First-principles data

tetragonal RuV₂Ti₂ (I4/mmm) by r2SCAN (remark: With all its spins parallel, the crystal lies 59 meV per spin above this order in r2SCAN, which is far less than in the model. So its spins don't follow the model, and none of these values can be relied on) -> mean spins with what they induce (V) 1.73 μB